Task: estimate the HSE06 result for mercury substituting for aluminum in Al3 Mg3 Zn1 [P6<sub>3</sub>/m] (1 in 12) (remark: doubtful).
Answer: density of states within about 0.4 eV of the Fermi energy 0.310 states/eV per atom